First-principles data

At the r2SCAN+rVV10 level, RbPbSb (Pnma) shows a mean Bader charge (Rb) of 0.75 e, a mean Bader charge (Pb) of 0.15 e and a mean Bader charge (Sb) of -0.89 e.
At the DFT (r2SCAN) level, rhombohedral Sr2LaMg2In2 intermetallic (R-3m) shows a mean Bader charge (Sr) of 1.04 e, a mean Bader charge (La) of 1.11 e, a mean Bader charge (Mg) of 1.17 e and a mean Bader charge (In) of -2.77 e.
According to DFT (r2SCAN), Ca2ZrTiAs4 (P2/m) has a mean Bader charge (Ca) of 1.40 e, a mean Bader charge (Zr) of 1.82 e, a mean Bader charge (Ti) of 1.59 e and a mean Bader charge (As) of -1.55 e.
According to DFT (r2SCAN), trigonal Ca6N3HCl2 (P-3m1) has a mean Bader charge (Ca) of 1.43 e, a mean Bader charge (N) of -2.02 e, a mean Bader charge (H) of -0.81 e and a mean Bader charge (Cl) of -0.86 e.
According to DFT (r2SCAN), orthorhombic Sc3Cu9Ga2 intermetallic (Immm) has a mean Bader charge (Sc) of 1.63 e, a mean Bader charge (Cu) of -0.52 e and a mean Bader charge (Ga) of -0.09 e.
According to DFT (r2SCAN), orthorhombic Sc6Rh5Ag intermetallic (Immm) has a mean Bader charge (Sc) of 1.57 e, a mean Bader charge (Rh) of -1.66 e and a mean Bader charge (Ag) of -1.11 e.
According to DFT (r2SCAN), triclinic YPdF6 (yttrium palladium fluoride) (P-1) has a mean Bader charge (Y) of 2.43 e, a mean Bader charge (Pd) of 1.68 e and a mean Bader charge (F) of -0.68 e.
At the DFT (r2SCAN) level, orthorhombic Er3Os intermetallic (Pnma) shows a mean Bader charge (Er) of 0.99 e and a mean Bader charge (Os) of -2.96 e.
At the DFT (r2SCAN) level, tetragonal Y2Pd4Ga3Sn intermetallic (P-4m2) shows a mean Bader charge (Y) of 1.80 e, a mean Bader charge (Pd) of -1.01 e, a mean Bader charge (Ga) of 0.10 e and a mean Bader charge (Sn) of 0.15 e.
At the DFT (r2SCAN) level, monoclinic Ti2Nb6Rh intermetallic (C2/m) shows a mean Bader charge (Ti) of 0.99 e, a mean Bader charge (Nb) of -0.04 e and a mean Bader charge (Rh) of -1.73 e.
At the DFT (r2SCAN) level, SrLa2Ni (C2/m) shows a mean Bader charge (Sr) of 0.39 e, a mean Bader charge (La) of 0.59 e and a mean Bader charge (Ni) of -1.57 e.
At the DFT (r2SCAN) level, Sr2CaRh4As3 (P-4m2) shows a mean Bader charge (Sr) of 1.37 e, a mean Bader charge (Ca) of 1.25 e, a mean Bader charge (Rh) of -0.60 e and a mean Bader charge (As) of -0.52 e.
According to DFT (r2SCAN), La7Pd3 (P63mc) has a mean Bader charge (La) of 0.79 e and a mean Bader charge (Pd) of -1.84 e.
At the DFT (r2SCAN) level, rhombohedral SrNiSi2 (strontium nickel silicide) (R-3m) shows a mean Bader charge (Sr) of 1.31 e, a mean Bader charge (Ni) of -0.73 e and a mean Bader charge (Si) of -0.29 e.
According to DFT (r2SCAN), tetragonal NiRhIn2 intermetallic (P4/mmm) has a mean Bader charge (Ni) of -0.35 e, a mean Bader charge (Rh) of -0.70 e and a mean Bader charge (In) of 0.53 e.
At the DFT (r2SCAN) level, tetragonal Sc5Si2Te (I4/mcm) shows a mean Bader charge (Sc) of 1.27 e, a mean Bader charge (Si) of -2.13 e and a mean Bader charge (Te) of -1.94 e.
At the DFT (r2SCAN) level, tetragonal Y5CS4 (I4/mmm) shows a mean Bader charge (Y) of 1.77 e, a mean Bader charge (C) of -2.29 e and a mean Bader charge (S) of -1.64 e.
According to DFT (r2SCAN), BaCe(PO4)2 (C2/c) has a mean Bader charge (Ba) of 1.73 e, a mean Bader charge (Ce) of 2.52 e, a mean Bader charge (P) of 3.87 e and a mean Bader charge (O) of -1.50 e.
According to r2SCAN+rVV10, monoclinic C10H7FN2O2 (P21) has a mean Bader charge (C) of 0.44 e, a mean Bader charge (H) of 0.21 e, a mean Bader charge (O) of -1.25 e, a mean Bader charge (N) of -1.33 e and a mean Bader charge (F) of -0.70 e.
At the DFT (r2SCAN) level, triclinic Na2U3O20P4 (P-1) shows a mean Bader charge (Na) of 0.91 e, a mean Bader charge (U) of 3.13 e, a mean Bader charge (P) of 3.89 e and a mean Bader charge (O) of -1.34 e.
At the DFT (r2SCAN) level, orthorhombic MnThSe3 (manganese thorium selenide) (Cmcm) shows a mean Bader charge (Mn) of 1.18 e, a mean Bader charge (Th) of 2.23 e and a mean Bader charge (Se) of -1.14 e.
According to DFT (r2SCAN), orthorhombic ZrSn3F10 (zirconium tin fluoride) (Cmcm) has a mean Bader charge (Zr) of 2.88 e, a mean Bader charge (Sn) of 1.66 e and a mean Bader charge (F) of -0.79 e.
At the r2SCAN+rVV10 level, rhombohedral Pr7SiBr12 (R-3) shows a mean Bader charge (Pr) of 1.63 e, a mean Bader charge (Si) of -2.29 e and a mean Bader charge (Br) of -0.76 e.
At the DFT (r2SCAN) level, Ca2AuZn6 (P-3m1) shows a mean Bader charge (Ca) of 1.37 e, a mean Bader charge (Au) of -1.35 e and a mean Bader charge (Zn) of -0.23 e.
According to DFT (r2SCAN), Pd3Au3Al2 (P-62m) has a mean Bader charge (Pd) of -0.78 e, a mean Bader charge (Au) of -0.45 e and a mean Bader charge (Al) of 1.85 e.
At the r2SCAN+U level, tetragonal CrGeRuO6 (P42nm) shows a mean Bader charge (Cr) of 1.96 e, a mean Bader charge (Ge) of 2.58 e, a mean Bader charge (Ru) of 2.15 e and a mean Bader charge (O) of -1.12 e.
At the DFT (r2SCAN) level, Cs6CdF8 (R-3) shows a mean Bader charge (Cs) of 0.89 e, a mean Bader charge (Cd) of 1.45 e and a mean Bader charge (F) of -0.85 e.
At the DFT (r2SCAN) level, Ni3Sn-type Al3La shows a mean Bader charge (La) of 1.24 e and a mean Bader charge (Al) of -0.41 e.
According to r2SCAN+rVV10, rhombohedral LaAuSnS (lanthanum gold tin sulfide) (R-3m) has a mean Bader charge (La) of 1.84 e, a mean Bader charge (Au) of -1.14 e, a mean Bader charge (Sn) of 0.54 e and a mean Bader charge (S) of -1.25 e.
At the DFT (r2SCAN) level, Hf4Ti3 (P63/m) shows a mean Bader charge (Hf) of -0.28 e and a mean Bader charge (Ti) of 0.38 e.
At the DFT (r2SCAN) level, orthorhombic YPdAu2 intermetallic (Fmmm) shows a mean Bader charge (Y) of 1.80 e, a mean Bader charge (Pd) of -0.50 e and a mean Bader charge (Au) of -0.65 e.
At the DFT (r2SCAN) level, Mg4Rh (I4/m) shows a mean Bader charge (Mg) of 1.21 e and a mean Bader charge (Rh) of -4.83 e.